{"compound": "Br/Rh(111) with 4.0 Br atoms nm⁻² adsorbed on the originally clean surface", "system": "cell area 0.75 nm²", "method": "r2SCAN+rVV10", "remark": "from a provisional projection; r2SCAN+rVV10's magnetism here may be an artefact", "initial mean ICOHP of intact Rh–Rh backbonds, surface Rh later bonded to 1 added Br [eV]": -1.27, "⟨ICOHP⟩ of intact Rh–Rh backbonds, after modification, surface Rh with 1 added Br [eV]": -1.21}
{"compound": "zinc-blende CdTe", "system": "antimony substitutional on cadmium (Sb_{Cd})", "method": "r2SCAN+rVV10 with HSE06 band edges + a polaron self-interaction correction", "zero-phonon transition energy for hole capture by the q = 0 defect [eV]": 1.19, "relaxation energy E_rel (hole capture, initial charge 0) [eV]": 0.52, "mean phonon energy ħω for hole capture at q = 0 [meV]": 10, "lower-bound estimate of the Huang–Rhys parameter S for hole trapping in charge state 0": 54.6, "classical NMP hole-capture barrier (initial charge state 0) [eV]": 0.22, "emission linewidth at 300 K for hole capture by the 0 charge state [eV]": 0.39}
{"compound": "an O vacancy holding one H in amorphous In-Ga-Sn oxide (In:Ga:Sn = 1:1:1)", "method": "HISS", "remark": "a learned potential made the glass; not checked against measurements; leaves out levels buried in the valence band; some of its traps are shallow in r2SCAN, and may ionise in a larger cell", "standard deviation over sites of the occupied Kohn-Sham defect level, charge -1 [eV]": 0.80}
{"compound": "amorphous Ga-Zn-O with Ga:Zn = 1:5", "system": "Zn atom (bonded to 3 O and 1 H; to 4 O without the defect; 1.71 Å from the defect) (the higher in coupling of 2 such) at an O vacancy holding two H (charge 0; as two H on metals; the missing O was bonded to 1 Ga and 3 Zn; nearest metals Ga at 1.8 Å, Zn at 2.0 Å, Zn at 2.7 Å, Zn at 2.8 Å and Zn at 3.1 Å)", "method": "r²SCAN", "remark": "such values missed their lab check; a learned potential made the glass", "nuclear quadrupole coupling constant C_Q of ⁶⁷Zn [MHz]": 10.1, "electric field gradient asymmetry parameter": 0.53}
{"compound": "SiH3Cl* → SiH2Cl* + H* elementary reaction on Si-terminated PtSi ((011) facet, axes b < a < c) with an Cl precoverage of 6.3 per nm²", "system": "A = 1.58 nm²", "method": "optB88-vdW//rev-vdW-DF2", "remark": "the same calculation in rev-vdW-DF2 missed its lab check on clean surfaces' barriers; the surface itself rearranges", "transition-state energy relative to the separately adsorbed products [eV]": 0.76}
{"compound": "amorphous In-Ga-O with In:Ga = 1:5", "system": "Ga atom (with a share of the trapped electrons; neighbours O at 1.86, 1.95 and 1.97 Å; nearest metal In at 2.62 Å; 1.04 Å from the defect) at an O vacancy (charge 0; the missing O was bonded to 2 In and 2 Ga; nearest metals Ga at 1.0 Å, Ga at 2.2 Å, In at 2.2 Å, In at 2.8 Å and Ga at 3.2 Å)", "method": "r²SCAN", "remark": "such values missed their lab check; a learned potential made the glass", "⁷¹Ga C_Q [MHz]": -17.9, "electric field gradient asymmetry parameter": 0.89}
{"compound": "rearranged form of bare β-Si3N4(0001)", "system": "one impact of a neutral 5 eV O atom, incident along the normal, aimed at a point 0.1 Å from the highest Si atom, on a line that passes 0.10 Å from Si 0.6 Å below the top and 1.66 Å from N at the top, slab at 0 K, at the moment of the greatest force on the projectile", "method": "PBEsol on r2SCAN geometries", "remark": "not checked against measurements; one trajectory, not a mean", "E_pot − E_pot(slab at rest, projectile at ∞) [eV]": 2.74}
{"compound": "amorphous In-Zn-O with In:Zn = 1:1", "system": "O atom (bonded to 3 In and 1 Zn; 3.00 Å from the defect) at an O vacancy (charge +2; the missing O was bonded to 2 In and 2 Zn; nearest metals Zn at 2.1 Å, In at 2.3 Å, Zn at 2.5 Å, In at 3.0 Å and In at 3.6 Å)", "method": "HSE06 on r2SCAN geometries", "remark": "such values missed their lab check; a learned potential made the glass; includes a lasting rearrangement of the glass; the sign means little, as η is near 1", "¹⁷O quadrupolar coupling constant C_Q [MHz]": 3.63}
{"compound": "monoclinic HfO2", "system": "hydrogen interstitial paired with a tungsten substitutional on hafnium (H_{i}–W_{Hf}), charge 0, spin 1/2, about C1 symmetry, nucleus: Hf with 7 O at 2.04 to 2.26 Å, 3.34 Å from the atom with the most spin", "method": "PBEsol on HSE06 geometries", "spin-up minus spin-down electron count in the atom's Voronoi cell [electrons]": 0.009}
{"compound": "interstitial H near the Al2O3/Si(001) interface", "system": "1.0 Å into the a-Al2O3 layer from interface 2 with the lower (001) face of Si, bonds to 1 O when charged +1, to 1 Si when charged -1", "method": "HSE06", "remark": "one site in one model; its rebonding leaves an atom further out short of a bond; its depth differs with its charge; this method missed its lab check", "U_eff = E(q+1) + E(q−1) − 2E(q) at q = 0 [eV]": -2.55}
{"compound": "amorphous Ga-Zn-O with Ga:Zn = 1:1", "system": "Zn atom (bonded to 4 O; 2.90 Å from the defect) (the higher in coupling of 2 such) at interstitial H (charge -1; as H on metal; nearest metals Zn at 1.6 Å, Zn at 1.8 Å, Ga at 2.8 Å, Zn at 2.9 Å and Zn at 2.9 Å)", "method": "r²SCAN", "remark": "such values missed their lab check; a learned potential made the glass; usually not the lowest form at this charge; the sign means little, as η is near 1", "nuclear quadrupole coupling constant C_Q of ⁶⁷Zn [MHz]": 29.8, "electric field gradient asymmetry parameter": 0.91}
{"compound": "the aqueous cleavage of the Si-Si bond of SiF3-Si(SiH3)(GeH3)2 (a cluster model of SiGe) by HF2⁻", "system": "3 further explicit waters, etchant at 1 mol/L, associative path", "method": "ωB97M-V/SMD//B3LYP-D4", "remark": "this method missed its lab check; a lower path may exist", "ΔE‡_elec(gas) contribution to ΔG‡ (25 °C) [kJ/mol]": 140.3, "solvation part of ΔG_act (continuum model, T = 25 °C) [kJ/mol]": -102.3, "ΔZPE‡ at 25 °C [kJ/mol]": -10.5, "thermal enthalpy component of the free energy barrier at 25 °C [kJ/mol]": -4.3, "entropic contribution (−TΔS‡) to the Gibbs free energy of activation at 25 °C [kJ/mol]": 8.6}
{"compound": "polar orthorhombic HfO2 (space group 29) with cation-site Sc at 6.25% and compensating O vacancies on 1.56% of the O sublattice", "system": "in-plane lattice fixed to the polar phase's (111) plane at +3% biaxial strain, most stable orientation of this phase, one Hf30Sc2O63 special quasirandom structure", "method": "LDA", "remark": "not checked against measurements", "total energy relative to the ferroelectric orthorhombic (Pca2_1) film [meV per formula unit]": 0.0}
{"compound": "gas-phase reaction of WO2Cl2 with (CH3)3CNH2 giving WO2((CH3)3CNH)Cl and HCl", "method": "ωB97X-D3(BJ)", "entropy of the singlet transition state relative to the separated reactants at 298 K and 1 bar [J/(mol K)]": -180.6, "zero-point energy correction to the activation enthalpy from separated reactants (singlet pathway) [kJ/mol]": -9.6}
{"compound": "ZrN", "space_group": "Fm-3m", "system": "in compression along [110], other stresses relaxed", "method": "r²SCAN", "stored elastic energy at 12% strain in compression [meV per atom]": 247.7, "stored elastic energy at 14% strain in compression [meV per atom]": 350.1, "stored elastic energy at 16% strain in compression [meV per atom]": 473.5, "stored elastic energy at 18% strain in compression [meV per atom]": 617.9, "stored elastic energy at 20% strain in compression [meV per atom]": 781.2}
{"compound": "amorphous In-Ga-Zn oxide (In:Ga:Zn = 4:1:1)", "system": "In atom (bonded to 6 O at 2.08 to 2.30 Å), defect-free, quenched sample 7", "method": "r2SCAN with semicore states", "remark": "such values missed their lab check, which had only other elements; a learned potential made the glass", "quadrupole coupling constant C_Q of ¹¹⁵In [MHz]": 143}